Simulation summary

[GGA-PBEsol] YZnAsO in R-3m: volume = 17.0 Å³/atom
[r²SCAN] Pd4Al in P213, (001) surface, 13.2 Å film: surface energy = 1.70 J/m2
[optB88-vdW] Zr3CuAl3Si2 in P31m: density of states within about 0.4 eV of the Fermi level = 0.393 states/eV per atom
[r²SCAN] Y8Ge3TeSe4 in R-3m, B_i (q = 0) center, periodic cell with 32 atoms: density of states within about 0.4 eV of the Fermi level = 0.269 states/eV per atom
[GGA-PBEsol] Cs2AlH3F2 in Amm2: energy of formation = -1.46 eV/atom
[MACE-MPA-0 (machine-learned potential)] MgMnSn4 in Fmmm, neutral Mn vacancy, 24-atom cell, from the pure elements: defect formation energy = 0.40 eV
[SevenNet-l3i5 (machine-learned potential)] MgTi3O6(11-20) surface in R-3, film 10.3 angstroms in thickness: surface energy = 1.11 J/m2
[optB88-vdW] Ta4Nb2TiC7 in Cm, V_C (q = 0) center (site 7 of 7), 42-atom cell, μ_i = μ_i(pure element) (remark: doubtful: it includes the strain energy of another functional's geometry): defect formation energy = 0.78 eV